DFT results

SCAN run on Mn5Si3-type Ti5Si3 finished: lattice constant a = 7.442 Å, lattice constant c = 5.103 Å; vs experiment: a = 7.465, c = 5.162 Å (Mn5Si3 type)
optB86b-vdW run on lacunar spinel GaV4S8 (F-43m, cubic) finished: energy of formation = -1.0 eV/atom
AM05 run on perovskite NaMgF3 (Pnma, orthorhombic) finished: elastic constant C33 = 117 GPa, elastic constant C44 = 38.5 GPa, elastic constant C66 = 42.4 GPa
optB86b-vdW run on Co2SiO4 (Pnma) (remark: in its own antiferromagnetic order) finished: net moment = 0.0 μB/atom